DFT results

ZrNi3Ge2 (P6_3/mmc, No. 194) was studied in HSE06, where its density of states within about 0.4 eV of the Fermi level equals 0.447 states/eV per atom.
Within optB88-vdW, a nickel-on-platinum substitution (NiPt) in MgScPtCu (F-43m, No. 216) (on 1 of 8 sublattice sites) is found to have a density of states within about 0.4 eV of the Fermi level of 0.595 states/eV per atom.
An arsenic-on-phosphorus substitution (AsP) in Ni2PO5 (Fddd, No. 70) (on 1 of 4 sublattice sites) was studied in PBEsol, where its density of states within about 0.4 eV of the Fermi level equals 0.287 states/eV per atom, its net spin moment of the cell equals 0.003 μB and its largest spin moment on one atom equals 1.216 μB.
LaWO4 (C2/c, No. 15) was studied in PBEsol, where its formation energy equals -2.75 eV/atom.
The (100) facet of HgZn2Te3 (I-4m2, No. 119) (d_slab = 6.6 Å) was studied in MS1 (remark: doubtful: it includes the strain energy of another functional's geometry), where its surface energy equals 0.24 J/m2.
A neutral arsenic-on-gallium antisite (AsGa) in ordered In0.25Ga0.5Al0.25As (C2/m, No. 12) (32-atom host supercell) was studied in WC, where its density of states within about 0.4 eV of the Fermi level equals 0.357 states/eV per atom.
The (11-20) facet of Pb3Sn2STe4 (R3m, No. 160) (d_slab = 6.7 Å) was studied in PBEsol, where its surface energy equals 0.44 J/m2.
Within r2SCAN, the (010) surface of GaAl2P2Sb (Cm) (8.0 Å film) is found to have an ionization energy of 5.57 eV.